RuAl(110) with 1.0 Br per nm² on its terrace, etch step *RuBr + *Br → RuBr2(g) (the Ru is an adatom, and takes Br from the terrace), 1.00 nm² cell by r2SCAN+rVV10 (remark: not checked against measurements; a higher saddle may lie on the way; r2SCAN+rVV10's magnetism here may be an artefact; the open-shell product is less sure) → overall barrier (largest rise from any state to a later one, desorption included) 5.04 eV
(10-10) α-quartz SiO2 bearing 7.6 vicinal OH groups per nm², etch step (*O)SiF3 + HF(g) → *OH + SiF4(g) (HF breaking the last Si-O back bond, with a neighbouring group of the surface as the proton's relay; once the site has reacted with 2 HF), lateral cell size: 1.31 nm² by RPBE//r2SCAN+rVV10 (remark: r2SCAN+rVV10 missed its lab check on barriers; a better way to the gas may need less; a higher saddle may lie on the way; other bonds change too; the saddle covers only a later part of the step) → overall barrier (largest rise from any state to a later one, desorption included) 1.02 eV
outward diffusion of O at the Mo/Si-terminated tetragonal MoSi2(110) surface, 1.9 O atoms/nm², from its most stable site 2.15 to 4.3 Å deep to that up to 2.15 Å deep by BEEF-vdW on rescaled rev-vdW-DF2 geometries (remark: not checked against measurements) → overall barrier (without zero-point energy) 0.79 eV
α-AlF3(11-20), ligand transfer F* + AlCl(CH3)2 → Cl* + AlF(CH3)2, which hands Cl to a top Al atom (originally bonded to 5 F), in-plane supercell area: 1.39 nm2 by rev-vdW-DF2//r2SCAN+rVV10 (remark: r2SCAN+rVV10 missed its lab check on barriers; a higher saddle may lie on the way; a lower path may exist; a more strongly bound state lies off this path) → overall barrier (largest rise from any state to a later one, desorption included) 1.78 eV
O penetration into stepped Ru(10-15), θ_O = 4.9 nm⁻² (5 atoms/cell), least-bound adatom, IS: lowest on-surface minimum, FS: lowest subsurface minimum at depth ≤ 2.15 Å, rest of the adlayer still adsorbed by RPBE on rescaled rev-vdW-DF2 geometries (remark: not checked against measurements) → overall barrier (without zero-point energy) 2.16 eV
β-Ga2O3(010) slab with a fluorinated surface holding 11.6 F per nm², ligand transfer F* + Zn(CH3)2 → CH3* + ZnF(CH3), which hands CH3 to a top Ga atom (originally bonded to 3 F and 2 O), in-plane supercell area: 1.37 nm2 by RPBE//r2SCAN+rVV10 (remark: r2SCAN+rVV10 missed its lab check on barriers; no saddle was found; the product has a lower form; the surface is metastable, as it has a lower form) → overall barrier (largest rise from any state to a later one, desorption included) 0.70 eV
surface-fluorinated wurtzite ZnO(10-10), θ(F) = 11.9 nm⁻², ligand transfer F* + BI3 → I* + BFI2, which hands I to a top Zn atom (originally bonded to 4 F and 1 O), in-plane supercell area: 1.34 nm2 by RPBE//r2SCAN+rVV10 (remark: r2SCAN+rVV10 missed its lab check on barriers; a higher saddle may lie on the way; the product has a lower form; the surface is metastable, as it has a lower form) → overall barrier (largest rise from any state to a later one, desorption included) 0.44 eV
ScF3(100) surface at a six-coordinate site, ligand transfer F* + SiCl4 → Cl* + SiFCl3, which hands Cl to a top Sc atom (originally bonded to 6 F), in-plane supercell area: 1.62 nm2 by HSE06-D3(BJ)//r2SCAN+rVV10 (remark: r2SCAN+rVV10 missed its lab check on barriers; a more strongly bound state lies off this path) → overall barrier (largest rise from any state to a later one, desorption included) 0.67 eV
N diffusion toward the bulk at the Si-terminated NiSi2(111) surface, θ_N = 5.9 nm⁻² (3 atoms/cell), least-bound adatom, IS: lowest on-surface minimum, FS: lowest subsurface minimum at depth ≤ 2.58 Å, rest of the adlayer still adsorbed by rev-vdW-DF2 (remark: not checked against measurements; the layer reconstructs the surface, and other reconstructions may be lower; a whole plane shifted sideways, so it may depend on the slab's size; the saddle leads to a state with a displaced host atom) → overall barrier (without zero-point energy) 1.41 eV, zero-point correction to the barrier -0.03 eV, rate prefactor (300 °C) 7.7e+12 s⁻¹
CuCl (110), ligand transfer Cl* + BBr3 → Br* + BClBr2, which hands Br to a top Cu atom (originally bonded to 3 Cl), in-plane supercell area: 1.60 nm2 by rev-vdW-DF2//r2SCAN+rVV10 (remark: r2SCAN+rVV10 missed its lab check on barriers; includes a rearrangement after desorption; the ligand ends on another atom; the whole slab distorted, so it may not be the real surface) → overall barrier (largest rise from any state to a later one, desorption included) 0.44 eV
outward diffusion of F at the Si/Ti-terminated Ti5Si3(0001) surface, 2.1 F atoms/nm², from its most stable site up to 2.15 Å deep to that on the surface by BEEF-vdW on rescaled rev-vdW-DF2 geometries (remark: not checked against measurements; not fully relaxed) → overall barrier (without zero-point energy) 0.48 eV
inward diffusion of nitrogen at the Al-terminated (110) face of γ-TiAl, indices of the four-atom cell, 1.5 N atoms/nm², from its most stable site up to 2.15 Å deep to that 2.15 to 5 Å deep by r2SCAN+rVV10 on rescaled rev-vdW-DF2 geometries (remark: not checked against measurements; the slab may have a lower magnetic state) → overall barrier (without zero-point energy) 2.57 eV